First-principles data

We ran EAM (force field) on triclinic Ni$_{3}$Cu$_{2}$Al$_{3}$ (space group P$\bar{1}$, No. 2) and found that its bulk modulus is 70 GPa.

We ran SevenNet-0 (machine-learned potential) on rhombohedral Mg$_{2}$AuZn$_{3}$ (space group R$\bar{3}$m, No. 166) and found that its elastic constant C44 is 16.80 GPa and its Poisson's ratio (Hill average) is 0.390.

When a neutral germanium-on-ruthenium antisite defect in tetragonal LaRu$_{2}$GeP (space group I4mm, No. 107) (supercell size: 25 atoms) is calculated with rev-vdW-DF2, the density of states within about 0.4 eV of the Fermi level is 0.502 states/eV per atom.

We ran DFT (r2SCAN) on a (0 1 0)-oriented monoclinic Si$_{3}$Ge$_{2}$Sn surface (space group Cm, No. 8) (4.0 Å layer with hydrogen surface passivation) and found that its surface energy relative to the bulk and H2 molecules is 0.228 J/m².

When a neutral tantalum vacancy in orthorhombic Ag$_{3}$TaSe$_{2}$Te$_{2}$ (space group Cmm2, No. 35) (supercell size: 32 atoms) is calculated with DFT (r2SCAN), the mean outward shift of the defect site's first shell of neighbours is 0.018 Å and the largest shift of a host atom is 0.240 Å.

When a (1 1 0)-oriented cubic ScZrZn$_{2}$ surface (space group Fm$\bar{3}$m, No. 225) (film thickness 11.6 Å) is calculated with DFT-PBEsol, the density of states within about 0.2 eV of the Fermi level is 0.916 states/eV per atom.

When orthorhombic ScNiSn (space group Pnma, No. 62) is calculated with GAM, the density of states within about 0.4 eV of the Fermi level is 0.682 states/eV per atom.

We ran MEAM (force field) on tetragonal VPt$_{4}$ (space group I4/m, No. 87) and found that its elastic constant C44 is 123.5 GPa, its Poisson's ratio (Hill average) is 0.337, its longitudinal speed of sound in a polycrystal is 4.704 km/s, its transverse speed of sound in a polycrystal is 2.335 km/s and its elastic Debye temperature is 318.7 K.